* Sc2GeS5 in #44: r2SCAN+rVV10 ρ 3.13 g cm⁻³, formation energy with respect to competing phases 27 meV/atom, cohesion energy 4.99 eV per atom
* In2MoO6 in #60: r2SCAN+rVV10 incompressibility 176 GPa
* ZrNbFe4 in F-43m, (311) surface: r2SCAN+rVV10 specific surface energy 2.82 J/m²
* Ga2MoO6 in #60: r²SCAN ρ 6.01 g cm⁻³, formation energy with respect to competing phases 55 meV/atom, cohesion energy 5.18 eV per atom
* V5CrGa3N3 in #157: r²SCAN formation enthalpy -0.79 eV per atom
* NaSbF6 in #148: r2SCAN+rVV10 total magnetic moment per atom 0.00 μB per atom
* PbSn6GeS8 in #146: r2SCAN+rVV10 mean atomic volume 25.9 A^3/atom
* MgBeTe2 in P3: PET-MAD, harmonic, on a structure that the potential relaxed and DFT didn't lowest zone-center optical phonon frequency (MLIP, imaginary shown as negative) 10 cm^-1, MLIP highest zone-center phonon frequency without the non-analytical correction 529 cm^-1, lowest vibrational wavenumber among modes that double the unit cell (machine-learned force field, negative when imaginary) 6 cm^-1, frequency of the most unstable phonon mode with a machine-learned interatomic potential (negative, or 0 if all modes are stable) 0 cm^-1, maximum phonon frequency (machine-learning potential) 533 cm^-1, average phonon frequency from a machine-learning interatomic potential 212 cm^-1